Calculated properties

MACE-MPA-0 (machine-learned potential) run on Sc3Cu2Zn3 (P-62m, #189), neutral Zn vacancy, 24-atom cell, from the pure elements finished: formation enthalpy = 1.46 eV
PET-OMAD-S (machine-learned potential) run on La2Pt4Al3Sn (P-4m2, #115), neutral Pt vacancy (site 1 of 3), 30-atom cell, from the pure elements finished: formation enthalpy = 1.97 eV
DFT-PBEsol run on BaTlO6I (P312, #149), neutral interstitial O, 27-atom cell, from the pure elements finished: formation enthalpy = 1.25 eV
DFT-PBEsol run on V2MoMn (P4/mmm), neutral V-on-Mn antisite, 32-atom cell, from the pure elements finished: formation enthalpy = 0.26 eV
DFT-r2SCAN run on FeNi2GeO6 (R3, #146), neutral interstitial Ge, 40-atom cell, from the pure elements (remark: doubtful) finished: formation enthalpy = -1.88 eV
DFT-PBEsol run on Hf4FeZn3 (P4/mmm, #123), neutral Hf vacancy (14-fold site), 32-atom cell, from the pure elements finished: formation enthalpy = 2.39 eV
rVV10 run on Mg2Cd2Se3Te (Cm), neutral Cd vacancy (next to 2 Se and 2 Te), 32-atom cell, from the pure elements (remark: doubtful: it includes the strain energy of another functional's geometry) finished: formation enthalpy = 2.43 eV
DFT-r2SCAN run on Ta3Pd (Pm-3n, #223), neutral C interstitial, 32-atom cell, Pd-rich finished: formation enthalpy = 1.35 eV
DFT-r2SCAN run on Tl2Cu2GeTe4 (Fmm2, #42), neutral Tl on the Te site (site 2 of 2), 36-atom cell, from the pure elements finished: formation enthalpy = 1.27 eV
DFT-HSE06 run on ScPtZn (P31m, #157), neutral Zn vacancy, 27-atom cell, from the pure elements (remark: doubtful: it includes the strain energy of another functional's geometry) finished: formation enthalpy = 1.43 eV
r2SCAN+SOC run on TiMo5Al2 (R-3m, #166), neutral Mo vacancy (next to 4 Al, 9 Mo and 1 Ti), 32-atom cell, from the pure elements (remark: doubtful: it includes the strain energy of another functional's geometry) finished: formation enthalpy = 0.56 eV
DFT-PBEsol run on HfTi2C2N (I4mm, #107), neutral H interstitial, 30-atom cell, from the pure elements finished: formation enthalpy = 0.96 eV
DFT-PBEsol run on ZrSnTe4 (Imma), neutral Sn-on-Te antisite (next to 1 Sn and 2 Zr), 24-atom cell, from the pure elements finished: formation enthalpy = 0.69 eV
DFT-PBEsol run on Ti4Si3Ge (P2/m), neutral Ti-on-Si antisite (site 3 of 3), 32-atom cell, from the pure elements finished: formation enthalpy = 0.79 eV
PET-OMAD-S (machine-learned potential) run on Au4InSb (P2/c, #13), neutral In on the Au site (site 2 of 2), 24-atom cell, from the pure elements finished: formation enthalpy = -0.01 eV
PET-MAD-S 1.6 (machine-learned potential) run on Ge2Sb4STe7 (Cm, #8), neutral Sb vacancy (site 2 of 4), 42-atom cell, from the pure elements (remark: doubtful: it includes the strain energy of another functional's geometry) finished: formation enthalpy = 0.97 eV